| crystal | space group | system | functional | remark | result |
|---|---|---|---|---|---|
| triclinic GeSi13 | P1 | neutral Ge on the Si site (site 7 of 7), 42-atom cell, Ge-rich | HSE06 | doubtful: it includes the strain energy of another functional's geometry | E_form 0.03 eV |
| rhombohedral Al5CuNi2 | R3m | - | r²SCAN | - | E_form -0.16 eV per atom |
| MgTi5N6 | C2/m | (010) surface, 8.9 Å film | r²SCAN | - | calculated band gap 0.00 eV |
| orthorhombic In4Pd2YLa(010) surface | Amm2 | 9.1 Å film | r²SCAN | - | work function φ 3.88 eV |
| Th2Fe17H3 | R-3m | - | MS-PBEl | - | density of states N(E) averaged over approximately EF ± 0.4 eV 0.812 states/eV per atom; spin polarization ratio near the Fermi energy -28.47 %; maximum spin magnetic moment on a single atom 2.620 Bohr magnetons |
| tetragonal NiCo3Fe3(110) surface | I4mm | 3.5 Å film | r²SCAN | - | mean nearest-neighbour (NN) spacing 2.424 angstrom; film thickness t from the outermost nuclear positions 1.961 angstrom; shortest interatomic distance 2.358 angstrom |
| metallic silver (Ag) | - | In on a lattice site, 1 in 27 | r²SCAN | - | cell length a 4.118 angstrom; mean dopant–neighbour distance over the 12 closest atoms 2.930 angstrom; change in cell volume per atom 1.073 % |
| orthorhombic Pt2Y3Si3 | Cmcm | As replacing Si (9-fold site), 1 in 18 | GGA-PBEsol | - | energy of substitution -0.53 eV |
| RbNa4I5 | C2/m | - | r²SCAN+rVV10 | - | volume per atom 35.8 Å3/atom |
| tetragonal Sn3Ge2Si(100) surface | I-4m2 | 8.6 Å film, hydrogen-capped | r²SCAN | - | ionization potential (IP) 4.64 eV |
| hexagonal Ga3Ti10As3 | P-62m | vanadium replacing Ti (next to 2 As, 3 Ga and 10 Ti), 1 in 20 | r²SCAN | - | density of states N(E) averaged over approximately EF ± 0.4 eV 0.685 states/eV per atom; spin polarization ratio near the Fermi energy 4.88 %; maximum spin magnetic moment on a single atom 1.563 Bohr magnetons |
| tetragonal Ga4WCrTi4 | P4/m | - | MACE-MPA-0 (machine-learned potential) | - | vt (polycrystal) 3.212 km s⁻¹; Debye characteristic temperature from elastic data 423.4 K |
| rhombohedral InCd3ScO6 | R3m | Na replacing Cd (site 2 of 3), 1 in 12 | r²SCAN | doubtful: the moment doesn't fit the electron count, so bands are partly filled on this k-mesh | net spin magnetisation per cell 0.778 Bohr magnetons; maximum spin magnetic moment on a single atom 0.189 Bohr magnetons |
| Rb2AuCuTe2 | - | (100) film, about 8 Å thick (on the ordered crystal's own axes), with K for the outermost Rb | PBEsol+SOC | - | CBM depth below vacuum 2.52 eV |
| Mg2Cd2ZnS3Se2 | Cm | - | HSE06 | - | volume per atom 24.5 Å3/atom |
| monoclinic Al2GaInN4 | C2/m | - | GGA-PBEsol | - | volume per atom 9.7 Å3/atom |
| triclinic MoTiW2Te8 | P1 | neutral missing W atom, 24-atom cell, from the pure elements | r²SCAN | doubtful: it includes the strain energy of another functional's geometry | E_form 2.51 eV |
| hexagonal InPd2La3Mg3(10-10) surface | P-62m | 13.0 Å film | r²SCAN | - | surface energy 0.99 J m⁻² |
| monoclinic CdZnBe2STe3 | C2 | - | HSE06 | - | E_form -0.55 eV per atom |
| tetragonal RaFAt(101) surface | P4/nmm | 8.3 Å film | HISS | doubtful: it includes the strain energy of another functional's geometry | surface energy 0.32 J m⁻² |
| Mn22AuC6 | R3m | - | AM05 | doubtful | density of states N(E) averaged over approximately EF ± 0.4 eV 1.067 states/eV per atom; spin polarization ratio near the Fermi energy 3.59 %; maximum spin magnetic moment on a single atom 2.034 Bohr magnetons |
| tetragonal bismuth oxytelluride (Bi2O2Te) | I4/mmm | Sb replacing Te, 1 in 5 | GGA-PBEsol | - | energy of substitution 1.37 eV |
| rhombohedral lithium metaniobate | R3c | Zr replacing Li, 1 in 8 | AK13 | doubtful | net spin magnetisation per cell 3.003 Bohr magnetons; maximum spin magnetic moment on a single atom 0.455 Bohr magnetons |
| Cu3SbS4 | Pmn21 | Sn substituting for Cu (site 2 of 2), 1 in 12 | HSE06 | - | energy of substitution 1.51 eV |